r2SCAN run on ilmenite cadmium metastannate, Ta_Cd, 1 out of 8 finished: energy of substitution = -1.05 eV
r2SCAN run on Ti (space group Fm-3m) finished: lattice parameter a = 4.113 Å [experiment: Ti (fcc, Fm-3m): a = 4.116 Å (film, nanostructure, nanocrystalline, ECR plasma sputtered on NaCl, X-ray and electron diffraction)]
r2SCAN run on Cd4Sn3GeAs8 (space group C2) finished: mean interatomic distance between tin and its 4 nearest neighbouring atoms = 2.620 Å, mean interatomic distance between germanium and its 4 nearest neighbouring atoms = 2.468 Å
BEEF-vdW run on PtFeO2, (11-20) film, about 8 Å thick (on the ordered crystal's own axes), with Ni for the outermost Fe finished: work function = 4.96 eV
LDA run on RhClI2 (space group C2/m), sheet, 2 layers finished: calculated direct band gap = 1.073 eV
HSE06 run on KNa2Au3P2 (space group R-3m) finished: me* = 0.25 m_e
HSE06 run on Sc3Ir2In3 (space group P-62m), V_In[0], 24-site supercell, all Δμ = 0 relative to the elemental phases (remark: doubtful: it includes the strain energy of another functional's geometry) finished: formation energy = 1.96 eV
PBEsol+DMFT run on BaMoO3 (space group P63/mmc) finished: maximum PM-phase persistent d-shell moment = 0.473 Bohr magnetons, maximum short-time (τ = 0) d-shell moment = 1.677 Bohr magnetons
HSE06 run on Ba2Mg3Si4 (space group P-1), Al_Si (site 2 of 4), 1 out of 16 finished: electronic density of states near the Fermi level (within about 0.4 eV) = 0.188 states/eV per atom
HISS run on BiSbSeTe2 (space group Cm), isolated sheet, 2 layers thick finished: me* = 0.10 m_e
MACE-MPA-0 (machine-learned potential) run on Pt3In8Ga (111) surface (space group Pm-3m), film 11.1 angstroms in thickness finished: γ_surf = 0.57 J/m²
LDA run on KLiS (100) surface (space group P4/nmm), film 8.5 angstroms in thickness finished: IP = 4.06 eV
N12-SX run on Au3InSb2 (space group I4/mmm) finished: electronic density of states near the Fermi level (within about 0.2 eV) = 0.296 states/eV per atom
HISS run on PtBi2Se (space group R-3m), (11-20) surface, 4.0 Å film (remark: doubtful: it includes the strain energy of another functional's geometry) finished: γ_surf = 0.25 J/m²
HSE06 run on RuRhCoAl3 (11-20) surface (space group P3m1), film 4.1 angstroms in thickness finished: electronic density of states near the Fermi level (within about 0.2 eV) = 0.463 states/eV per atom, spin polarisation in the vicinity of the Fermi level = -7.14 %, highest spin magnetic moment among all atomic sites = 2.010 Bohr magnetons
MS1 run on In5S7 (space group C2/m), Br_S (site 3 of 4), 1 out of 21 finished: electronic density of states near the Fermi level (within about 0.4 eV) = 0.176 states/eV per atom